{"formula": "B19 WIr", "sg": "Pmma", "case": "at 300 K", "xc": "r2SCAN", "remark": "metallic, and in good metals electrons carry most of the heat; the lattice part leaves out scattering by electrons, so may be too high", "electronic thermal conductivity from the Wiedemann–Franz law at 300 K [W/m-K]": 62, "a-axis phonon thermal conductivity κ_ph [W/m-K]": 42, "LTC along the b-axis [W/m-K]": 57, "κ_L along c [W/m-K]": 25}